Calculated properties

Task: estimate the r2SCAN + Boltzmann transport with a constant mean free path result for NiSi2 in Fm-3m (r2SCAN structure) (remark: not checked against measurements).
Answer: [ρ(B) − ρ(0)]/ρ(0) (orbital, B ⊥ J, mean of three axes, Bλ = 100 T nm) 1.0 %, [ρ(B) − ρ(0)]/ρ(0) (orbital, B ⊥ J, mean of three axes, Bλ = 1000 T nm) 35 %, ordinary (orbital) longitudinal magnetoresistance averaged over three axes at a field–mean-free-path product of 100 T nm 0.65 % and ordinary (orbital) longitudinal magnetoresistance averaged over three axes at a field–mean-free-path product of 1000 T nm 12 %

Q: What does r2SCAN+rVV10 give for one Ni atom on free-standing monolayer 1H-MoS2 with two neighbouring empty S columns (where it lands) (remark: this method missed its lab check)?
A: The atom-to-midplane distance of the sheet is 1.73 Å.

Q: What does r²SCAN give for aluminum- and scandium-doped Pca2_1 ZrO2 with the two dopants on 3.12% and 3.12% of the cation sites respectively and 1.56% of the O sites vacant for charge compensation (stress-free, Zr30AlScO63 SQS supercell, one configuration) (remark: not checked against measurements)?
A: The B_VRH is 194 GPa and the Hill average of the shear modulus, μH is 91 GPa.

Task: estimate the rev-vdW-DF2//r2SCAN+rVV10 result for the reaction Ru(cymene)(chd) → Ru(cymene)* + chd* (Ru(cymene)(chd) = (1,3-cyclohexadiene)(p-cymene)ruthenium) at a full inhibitor layer of bis(dimethylamino)dimethylsilane (bound by SiMe2(NMe2)2 → SiC6H17N2* + ½ H2; 1.9 per nm²) on bare Ru(0001) slab (A = 1.57 nm² per cell) (remark: not checked against measurements; the inhibitors move aside, over an unknown barrier; the top may be a constrained point on the way into the layer).
Answer: TS energy relative to separated reactants 4.10 eV and TS energy on the inhibited surface relative to that on the uninhibited surface, each at its best site 6.31 eV